NiAg intermetallic in P63/mmc
functional: EAM (force field)
lowest q = 0 optical phonon frequency ν_opt (minus sign if imaginary): 52.54 1/cm

rutile SnO2 in P42/mnm, -0.8% biaxial strain in the (001) plane
functional: MACE-MPA-0 (machine-learned potential)
lowest q = 0 optical phonon frequency ν_opt (minus sign if imaginary): 104.6 1/cm

Hf2TiO6 (hafnium titanium oxide) in Immm
functional: MACE-MPA-0 (machine-learned potential)
lowest q = 0 optical phonon frequency ν_opt (minus sign if imaginary): -123.2 1/cm

tantalum(V) oxide (Ta2O5) in C2/m
functional: PBEsol
remark: doubtful: it relaxed to a cell whose proportions differ from the given one's by over 8%
lowest q = 0 optical phonon frequency ν_opt (minus sign if imaginary): 92.45 1/cm

KAsO2 in Pbcm, +1% biaxial strain in the (100) plane
functional: PBEsol
lowest q = 0 optical phonon frequency ν_opt (minus sign if imaginary): 38.87 1/cm
orientationally averaged electronic relative permittivity εr,∞: 3.220
orientationally averaged refractive index in the long-wavelength limit: 1.794

ordered Ta0.2Nb0.8N in P-6m2
functional: PBEsol
lowest q = 0 optical phonon frequency ν_opt (minus sign if imaginary): 103.6 1/cm

ordered Si0.125Ge0.875 in P3m1
functional: PBEsol
lowest q = 0 optical phonon frequency ν_opt (minus sign if imaginary): 48.38 1/cm

InAlO3 (indium aluminum oxide) in Imma
functional: MACE-MPA-0 (machine-learned potential)
lowest q = 0 optical phonon frequency ν_opt (minus sign if imaginary): 40.77 1/cm

orthorhombic SiSe2 in Ibam, +1.5% biaxial strain in the (100) plane
functional: LDA
remark: doubtful: it relaxed to a cell whose proportions differ from the given one's by over 8%
lowest q = 0 optical phonon frequency ν_opt (minus sign if imaginary): 58.07 1/cm

MoReS2Se2 in P-6m2
functional: PBE+D3(BJ)
lowest q = 0 optical phonon frequency ν_opt (minus sign if imaginary): 32.06 1/cm

CdZnSSe in P3m1, under uniaxial strain of +3.6% in the [0001] direction
functional: PET-OMAD-S (machine-learned potential)
lowest q = 0 optical phonon frequency ν_opt (minus sign if imaginary): 50.01 1/cm

Y2GaInN4 (yttrium gallium indium nitride) in I-4m2
functional: PBE
lowest q = 0 optical phonon frequency ν_opt (minus sign if imaginary): -205.0 1/cm
orientationally averaged electronic relative permittivity εr,∞: 9.328
orientationally averaged refractive index in the long-wavelength limit: 3.054

ordered Sn0.5Ge0.25Si0.25 in P-4m2, (001) biaxial strain, ε = +0.5%
functional: MACE-MPA-0 (machine-learned potential)
lowest q = 0 optical phonon frequency ν_opt (minus sign if imaginary): 66.40 1/cm

Mg2HgIn2Bi intermetallic in Pm
functional: MACE-MPA-0 (machine-learned potential)
lowest q = 0 optical phonon frequency ν_opt (minus sign if imaginary): 10.52 1/cm

BiSbSe2Te in R3m, (0001) biaxial strain, ε = +1.2%
functional: PBE+D3(BJ)
lowest q = 0 optical phonon frequency ν_opt (minus sign if imaginary): 48.93 1/cm

Mg2SbCl in R3m
functional: PBE+D3(BJ)
lowest q = 0 optical phonon frequency ν_opt (minus sign if imaginary): 88.22 1/cm

SrCaSn2O6 (strontium calcium tin oxide) in P4/mmm
functional: SevenNet-0 (machine-learned potential)
lowest q = 0 optical phonon frequency ν_opt (minus sign if imaginary): -121.8 1/cm

ScBi2TiO6 (scandium bismuth titanium oxide) in R3
functional: PET-OMat-S (machine-learned potential)
lowest q = 0 optical phonon frequency ν_opt (minus sign if imaginary): 53.36 1/cm

α-titanium in P63/mmc, (0001) biaxial strain, ε = -2.4%
functional: GFN1-xTB (tight binding)
lowest q = 0 optical phonon frequency ν_opt (minus sign if imaginary): 147.8 1/cm

In3AlAsSb3 in R3m
functional: PET-OMat-S (machine-learned potential)
lowest q = 0 optical phonon frequency ν_opt (minus sign if imaginary): 35.79 1/cm

Hf2GeO6 in Immm
functional: r2SCAN
lowest q = 0 optical phonon frequency ν_opt (minus sign if imaginary): -302.2 1/cm

ZrTe2 in P-3m1, +3% biaxial strain in the (0001) plane
functional: LDA
lowest q = 0 optical phonon frequency ν_opt (minus sign if imaginary): 103.6 1/cm

KLiTa2O6 (potassium lithium tantalum oxide) in C2
functional: PBEsol
lowest q = 0 optical phonon frequency ν_opt (minus sign if imaginary): 63.41 1/cm

YRh2Si2 (yttrium rhodium silicide) in I4/mmm
functional: PET-MAD-S 1.6 (machine-learned potential)
lowest q = 0 optical phonon frequency ν_opt (minus sign if imaginary): 143.2 1/cm

WIr3O8 (tungsten iridium oxide) in C2/m
functional: PET-MAD-S 1.6 (machine-learned potential)
lowest q = 0 optical phonon frequency ν_opt (minus sign if imaginary): 93.71 1/cm

ordered Hf0.25Ti0.75Se2 in Cm
functional: SevenNet-l3i5 (machine-learned potential)
lowest q = 0 optical phonon frequency ν_opt (minus sign if imaginary): -36.27 1/cm

VTaO4 (vanadium tantalum oxide) in R-3m
functional: PET-OMat-S+D3(BJ) (machine-learned potential)
lowest q = 0 optical phonon frequency ν_opt (minus sign if imaginary): 79.12 1/cm

ordered LaSb0.25P0.75 in Pm-3m
functional: PBE
lowest q = 0 optical phonon frequency ν_opt (minus sign if imaginary): 41.47 1/cm

lead(II) selenide (PbSe), 2D form
functional: PBEsol
lowest q = 0 optical phonon frequency ν_opt (minus sign if imaginary): 36.37 1/cm

HgPb3STe3 in Pmm2
functional: PET-OMat-S (machine-learned potential)
lowest q = 0 optical phonon frequency ν_opt (minus sign if imaginary): 23.01 1/cm

KNaH2O2 in Pm
functional: MACE-MPA-0 (machine-learned potential)
lowest q = 0 optical phonon frequency ν_opt (minus sign if imaginary): 78.19 1/cm

ordered Sn0.25Si0.25Ge0.5 in I-42d, (001) biaxial strain, ε = -1%
functional: GFN1-xTB (tight binding)
lowest q = 0 optical phonon frequency ν_opt (minus sign if imaginary): 38.57 1/cm